Calculated properties

Q: What does r²SCAN+U give for potassium nickel oxide (KNiO2) (#12)?
A: The calculated minimum vertical gap between the valence and conduction bands is 2.01 eV.

Q: What does DFT-r2SCAN give for titanium gallium carbide (Ti5Ga2C3) (#166) (spin-orbit: if heavy)?
A: The r2SCAN electron-phonon resistivity at 300 K in the lowest-resistivity direction, including any SOC correction is 12.92 μΩ cm, the resistivity anisotropy ρ_max/ρ_min (r2SCAN, with any spin-orbit correction) is 9.42, the r2SCAN Ziman electron-phonon resistivity at 77 K, SOC-corrected where applicable is 2.14 μΩ cm, the (1/ρ)(dρ/dT) of the phonon-limited resistivity at 300 K in r2SCAN with any SOC correction is 0.418 % per K, the r2SCAN Drude scattering time τ of electrons at 300 K, including any SOC correction is 21.0 fs and the plasma frequency (r2SCAN, with any SOC correction) is 3.56 eV.

Task: estimate the DFT-PBEsol result for NbTi4CN4 (#160).
Answer: bulk elastic modulus 301 GPa

Task: estimate the Boltzmann equation in r²SCAN+rVV10 result for CsBi intermetallic (#14) (temperature: 300).
Answer: isotropic average of the lattice thermal conductivity tensor at 300 K (Boltzmann transport, r2SCAN meta-GGA) 0.28 W m-1 K-1, smallest eigenvalue of the κL tensor at 300 K (r2SCAN-BTE) 0.21 W m-1 K-1, ratio of maximum to minimum directional lattice thermal conductivity at 300 K from the Boltzmann transport equation with the r2SCAN functional 1.75, r2SCAN+vdW average phonon linewidth-to-frequency ratio at 300 K 4.1 % and wave-like tunneling fraction of the lattice thermal conductivity at 300 K from r2SCAN with van der Waals corrections 30 %

Q: What does AMSET without the carriers' screening of phonons (r²SCAN's bands fitted to HSE06's, with spin-orbit coupling) give for mercury cadmium indium selenide (HgCdIn4Se8) (#216) (temperature: 600, bands: hse06, carriers: holes, doping: 19)?
A: The p-type Seebeck coefficient S (10¹⁹ cm⁻³, 600 K, AMSET) is 526 μV/K, the maximum p-type power factor at 600 K from AMSET is 7.8 μW/(cm K²), the maximum p-type power factor along the best axis at 600 K from AMSET is 7.8 μW/(cm K²), the ratio of the maximum p-type power factor along the best axis to the worst-axis power factor at the same carrier concentration (AMSET, 600 K) is 1.0 and the p-type zT_max at 600 K for an assumed κ_lat is 0.42.

Task: estimate the r²SCAN+rVV10 result for KTmS2 (R-3m).
Answer: ρ 4.59 g/cm³ and energy relative to competing phases -223 meV/atom

Q: What does DFT-PBEsol give for Pb2Sb2O7 (Ima2)?
A: The bulk elastic modulus is 120 GPa.

Task: estimate the G₀W₀@r²SCAN (with r²SCAN's spin-orbit coupling added) result for defect chalcopyrite In2HgTe4.
Answer: smallest direct bandgap in single-shot GW (G₀W₀) with spin–orbit effects 1.19 eV and calculated offset of the smallest direct gap above the band gap in G0W0 with SOC 0.00 eV

Q: What does r²SCAN+rVV10 give for Be4AsTe3 (#121)?
A: The ρ is 4.93 g/cm³, the energy relative to competing phases is 92 meV/atom, the cohesion energy is 3.57 eV/atom and the total DOS at the Fermi energy is 0.28 per eV per atom.

Task: estimate the DFT-r2SCAN result for the (001) surface of Zr2NbSe (P4/nmm).
Answer: E_vac − EF 4.02 eV

Q: What does DFT-r2SCAN give for CdSc2O4 (Pnma)?
A: The bulk elastic modulus is 165 GPa.

Task: estimate the DFT-r2SCAN result for ZnBe3Te4 (P-43m).
Answer: largest eigenvalue of κ_lat (r2SCAN, phonon BTE, T = 300 K) 24.36 W m-1 K-1